First-principles data

| formula | space group | case | functional | remark | result |
|---|---|---|---|---|---|
| VMn2Si | P4/mmm | - | WC | - | volume per atom 11.2 Å3/atom |
| Fe3PtNi2 | Pmma | - | LDA | - | magnetization M 1.55 μB per atom |
| Y2HfIr3 | P4/mmm | - | PBEsol | without LO-TO splitting | highest-frequency Γ mode without LO–TO splitting 210 cm⁻¹ |
| Ga2BN2Sb | P3m1 | in the unit cell of Al2BN2Sb | rev-vdW-DF2 | - | DOS within ~0.4 eV of E_F 0.113 states/eV per atom |
| VPtSSe3 | P3m1 | - | r2SCAN+SOC | - | magnetization M 0.21 μB per atom |
| Ir2Cu | P2/m | on the lattice of Co2Cu | PBEsol | - | theoretical energy gap 0.00 eV |
| SnZrBr6 | C2/m | - | rev-vdW-DF2 | - | ΔE_f -1.41 eV/atom |
| Pd10Au2SeS | I4/mmm | +1% uniaxial strain along [001] | r2SCAN | - | DOS within ~0.4 eV of E_F 0.614 states/eV per atom; elastic strain energy 0.449 meV per atom; applied uniaxial stress (σ > 0 for tension) 1.059 GPa |
| ordered Rb2Te0.5S0.5Se2 | Cm | +2.4% equibiaxial strain in (100), other strain components zero | LDA | - | theoretical energy gap 0.73 eV |
| VCrB4 | Pmma | - | MACE-MPA-0 (machine-learned potential) | - | volume per atom 7.7 Å3/atom |
| ordered Sn0.2Ge0.8Se | Immm | - | SOGGA | - | ΔE_f -0.27 eV/atom |
| LiMgPtPb | F-43m | - | MACE-MPA-0 (machine-learned potential) | - | volume per atom 18.1 Å3/atom |
| Sc4C3 | I-43d | +0.5% equibiaxial strain in (001) | PBEsol | - | theoretical energy gap 0.19 eV |
| Sr4AgCu3 | Pmm2 | -1% uniaxial strain along [100] | vdW-DF | - | DOS within ~0.2 eV of E_F 0.548 states/eV per atom |
| C6H8Cl2N2Pt | P2/c | - | HSE06 | - | electron effective mass m* 1.41 m₀ |
| ScPtCuSn | F-43m | in the unit cell of ScPtCuGa | r2SCAN+D3(BJ)-ATM | - | theoretical energy gap 0.00 eV |
| ordered Cd0.6Hg0.4S0.6Te0.4 | I-4m2 | - | HSE06 | - | theoretical energy gap 0.75 eV |
| Al6BAs7 | R3m | - | PET-MAD-S 1.6 (machine-learned potential) | - | ΔE_f -0.44 eV/atom |
| PdPt5 | C2/m | under uniaxial strain of -2.25% in the [010] direction | CHGNet 0.3.0 (machine-learned potential) | - | volume per atom 15.6 Å3/atom |
| HfSn3S6Se2 | P3m1 | +3% equibiaxial strain in (10-10) | r2SCAN+D3(BJ) | - | theoretical energy gap 0.56 eV |
| Ba2IrAu | R3m | - | LDA | - | DOS within ~0.2 eV of E_F 0.722 states/eV per atom; average electron speed at the Fermi level 2.295 10⁵ m/s |
| InGaO3 | Cmc21 | +2% equibiaxial strain in (010) | HSE06+D3 | - | unit-cell parameter a 3.314 Å; unit-cell parameter b 14.83 Å; unit-cell edge length c 5.260 Å; ρ_calc 5.974 g cm⁻³; mean nearest-neighbour (NN) spacing 1.915 Å; shortest In nearest-neighbour distance 2.130 Å |
| Ir2Pt3Cu2 | R3m | - | PET-OMat-S (machine-learned potential) | without LO-TO splitting | highest-frequency Γ mode without LO–TO splitting 244 cm⁻¹ |
| Ba5As2OTe | P4/mmm | in the unit cell of Ba5Sb2OTe | HSE06 | - | theoretical energy gap 1.19 eV |